We ran r2SCAN with semicore states on a Ga atom (bonded to 4 O at 1.82 to 1.87 Å) (the lower in coupling of 2 such) in amorphous InGaZnO4 of low density (5.53 g/cm³) (defect-free, quenched sample 8) (remark: such values missed their lab check; a learned potential made the glass) and found that its quadrupole interaction constant C_Q of the ⁷¹Ga nucleus is -10.8 MHz.